{"formula": "cubic Lu₃AuN", "sg": "Pm3̄m", "xc": "GGA-PBE", "magnetization M [μ_B/atom]": 0.19}
{"formula": "orthorhombic La₂MgS₄", "sg": "Pnma", "xc": "HSE06", "magnetization M [μ_B/atom]": 0.00}
{"formula": "hexagonal K₂LaIO₆", "sg": "P6₃/mmc", "xc": "r²SCAN", "magnetization M [μ_B/atom]": 0.00}
{"formula": "A15 V3Ir", "sg": "Pm-3n", "xc": "GGA-PBE", "magnetization M [μ_B/atom]": 0.00}
{"formula": "ZrIrBi", "sg": "F-43m", "xc": "r2SCAN+D4", "magnetization M [μ_B/atom]": 0.00}
{"formula": "orthorhombic K₂ZnTe₂", "sg": "Ibam", "xc": "r2SCAN+rVV10", "magnetization M [μ_B/atom]": 0.00}
{"formula": "LiSr2AlO4", "sg": "P21/m", "xc": "GGA-PBE", "magnetization M [μ_B/atom]": 0.00}
{"formula": "monoclinic vanadium pentoxide (V₂O₅)", "sg": "Cc", "xc": "r2SCAN+rVV10", "magnetization M [μ_B/atom]": 0.00}